At the r2SCAN-L level, rhombohedral LaPt4Al3 (space group R-3m, no. 166) (+0.75% isotropic strain within the (11-20) plane) shows a density of electronic states g(E) within roughly 0.2 eV on either side of the Fermi level of 0.268 states/eV per atom. According to mBEEF, tetragonal Mg2AuRh (space group P4/mmm, no. 123) (remark: doubtful) has an average vF of 6.057 10⁵ m/s. According to r2SCAN, tetragonal ordered Ba0.5Sr1.5Zn (space group P4mm, no. 99) (remark: without LO-TO splitting) has a highest-frequency Γ mode without LO–TO splitting of 113 cm^-1. According to r2SCAN+D3(BJ), AgNCO (space group P21/m) has a shortest Ag nearest-neighbour distance of 2.115 Å and a first-shell Ag bond distance (max.) of 2.115 Å.